First-principles data

MACE-MPA-0 (machine-learned potential) gives Ba4GeP (P4/mmm, tetragonal) an E_form of -0.63 eV/atom.
DFT-PBEsol predicts that AgI6InNaY (R3, rhombohedral) has a relative permittivity εr (electronic contribution, averaged over directions) of 5.281 and a directionally averaged long-wavelength refractive index of 2.298.
rev-vdW-DF2 gives Au2CuInSb2 (R3m, rhombohedral) (remark: doubtful: it includes the strain energy of another functional's geometry) an E_form of 0.08 eV/atom.
vdW-DF3-opt1 predicts that O6PtSrTe (P312, trigonal) (under biaxial strain of -1.5% in the (0001) plane) has a strain energy per atom of 5.319 meV per atom and an average in-plane stress (σxx + σyy)/2 (tensile > 0) of -3.906 GPa.
mBEEF predicts that Hf2PtTa3 (R-3m, rhombohedral) has an electronic density of states near the Fermi level (within about 0.2 eV) of 0.647 states/eV per atom.
DFT-PBEsol predicts that GaIn2N5Sc2 (R3m, rhombohedral) has an E_form of -0.74 eV/atom.
DFT-r2SCAN gives Cl6GeK2Mg (R-3, rhombohedral) an E_form of -1.80 eV/atom.
DFT-PBEsol gives La4Ag2O (I4/mmm) an elastic modulus C33 of 99.09 GPa, an elastic modulus C44 of 12.09 GPa, a Poisson's ratio from the Hill-averaged bulk and shear moduli of 0.363, an isotropic aggregate VP of 3.591 km s⁻¹, a vt (polycrystal) of 1.665 km s⁻¹ and a Debye temperature from elastic constants of 187.5 K.
In the lab, CuGaS0.5Se1.5 (alloy, I-42d) at ambient pressure shows an optical gap of 1.67 eV (absorption). evGW0@r2SCAN predicts that Cu2Ga2Se3S (C2) (at 1 GPa) has a computed Eg (direct) of 1.189 eV.
DFT-PBEsol predicts that MgZnS2 (P3m1) (at 8 GPa) (remark: without LO-TO splitting) has a highest Γ-point phonon frequency of 417 cm⁻¹.
DFT-r2SCAN predicts that AlGaN2 (R3m, rhombohedral) (under biaxial strain of +1.6% in the (0001) plane) has an average volume per atom of 11.2 Å³ per atom.
DFT-r2SCAN predicts that Al2AsInP2 (I-4m2, tetragonal) ([110] axis strained uniaxially by -3.6%) has a computed Eg (direct) of 2.056 eV.
AM05 predicts that CoGe2NiSi2 (R3m, rhombohedral) has an electronic density of states near the Fermi level (within about 0.2 eV) of 0.219 states/eV per atom.
DFT-r2SCAN predicts that HfN3Ti2 (Immm, orthorhombic) has an average volume per atom of 10.3 Å³ per atom.
PET-MAD-S 1.6 (machine-learned potential) gives Ag2Bi2F4SSe (Amm2, orthorhombic) a highest Γ-point phonon frequency of the simulation cell of 383.6 cm⁻¹.
PET-OMat-S (machine-learned potential) predicts that CdMgSSe (P3m1, trigonal) (P = 4 GPa) has a wavenumber of the lowest-lying optical phonon at the Brillouin zone centre (negative if imaginary) of 49.27 cm⁻¹, a lattice thermal conductivity (κxx + κyy + κzz)/3 at room temperature of 5.444 W/m-K, a lattice thermal conductivity perpendicular to the c axis at room temperature of 6.061 W/m-K, a lattice thermal conductivity parallel to c (300 K) of 4.208 W/m-K and an average κL at room temperature (isotopically pure) of 5.562 W/m-K.